Simulation summary

CoTe in Cmcm by PBEsol (remark: doubtful) => ΔEf -0.13 eV atom⁻¹ [lab value: CoTe (NiAs type, P63/mmc): formation enthalpy -37.6 kJ/mol, or -0.195 eV/atom (298 K)]
ordered K0.5Rb0.5CuF3 in Fm-3m by rSCAN (remark: doubtful: it includes the strain energy of another functional's geometry) => ΔEf -2.33 eV atom⁻¹
Cu3Cd in Pmmm by PBE (remark: doubtful: it includes the strain energy of another functional's geometry) => ΔEf 0.07 eV atom⁻¹
nickel disilicide (NiSi2) in Fm-3m by vdW-DF2 => ΔEf -0.04 eV atom⁻¹ [lab value: formation enthalpy -86.5 kJ/mol (298 K)]
Hg2ZnTe3 in C2 by PBE => ΔEf -0.18 eV atom⁻¹
MoW2O9 in Cmmm by PBE => ΔEf -2.04 eV atom⁻¹
KRe2S6 in Fd-3m by PW91 (remark: doubtful: it includes the strain energy of another functional's geometry) => ΔEf -0.20 eV atom⁻¹
ordered PtSi0.25Ge0.75 in Pm by r2SCAN (remark: doubtful: it includes the strain energy of another functional's geometry) => ΔEf -0.52 eV atom⁻¹